First-principles data

With r2SCAN, we obtain for BaPdPtO₆ in P312 (evaluated at temperature T = 600 K) an a-axis lattice thermal conductivity of a single 100 nm grain of 3.1 W/mK, an intragrain lattice thermal conductivity along b for a grain size of 100 nm of 3.1 W/mK and a c-axis lattice thermal conductivity of a single 100 nm grain of 1.2 W/mK. With r2SCAN, we obtain for WMo3 in Fm-3m a λe-ph of 0.36, a proportion of the total e-ph coupling strength λ carried by the three lowest-lying branches of 24 %, a critical temperature for superconductivity of 0.17 K, an anisotropic Tc of 0.26 K, a McMillan superconducting critical temperature of 0.19 K and a Tc (Allen-Dynes) of 0.19 K. With r2SCAN, we obtain for K₂B₂S₇ in C2/c a largest phonon frequency in the Brillouin zone of 749 cm⁻¹, a DOS-weighted average phonon frequency ωav of 302 cm⁻¹, a Debye temperature θD from the average phonon frequency of 579 K, a largest phonon band gap of 149 cm⁻¹, a zero-point energy (ZPE) of 56.1 meV/atom and a constant-volume specific heat (Cv, 298 K) of 0.683 J/g·K. With r2SCAN+rVV10, we obtain for YBiTe₃ in R3m (remark: without LO-TO splitting) a maximum zone-center phonon frequency (no LO-TO splitting) of 183 cm⁻¹. With r2SCAN with spin–orbit coupling, we obtain for free carriers (electrons) in ordered Ba₁.₅Sr₀.₅YSbO₆ in R3 a Seebeck coefficient S at T = 600 K and doping concentration 1e+18 cm⁻³ of -519 μV/K, a Seebeck coefficient S at T = 600 K and doping concentration 1e+19 cm⁻³ of -327 μV/K, a Seebeck coefficient S at T = 600 K and doping concentration 1e+20 cm⁻³ of -178 μV/K and a Seebeck coefficient S at T = 600 K and doping concentration 1e+21 cm⁻³ of -75 μV/K. With r2SCAN, we obtain for 3R-MoSe2 in R3m a fixed-lattice dE_CBM/dT at 300 K of -0.18 meV/K, a zero-point renormalization of the conduction band minimum at fixed lattice parameters of -28 meV and a fixed-lattice ΔE_CBM(300 K) of -64 meV. Calculations on BiCu₂AlSe₄ in I-42m with r2SCAN and r2SCAN+rVV10 yield an ordinary refractive index of 3.212 and a refractive index nc (E ∥ c) of 2.924. Calculations on durangite (NaAl(AsO₄)F) with r2SCAN yield a Froehlich coupling parameter of the electron polaron of 2.35, an electron-polaron binding energy Eb of 172 meV, an electron polaron mass of 0.77 m_0, an αh of 5.92 and a mean energy of the longitudinal polar phonons of 71 meV.